Computed values

YRuF6 (yttrium ruthenium fluoride) (space group R-3, No. 148) by DFT-r2SCAN => mean electron effective mass 20.00 electron masses
LaSF (space group P63/mmc, No. 194) by DFT-r2SCAN => mean electron effective mass 0.52 electron masses
BaGa2(P2O7)2 (space group P-1, No. 2) by DFT-r2SCAN => mean electron effective mass 0.54 electron masses
Sr2MnNbO6 (strontium manganese niobium oxide) (space group I4/m, No. 87) by r2SCAN+U => mean electron effective mass 0.52 electron masses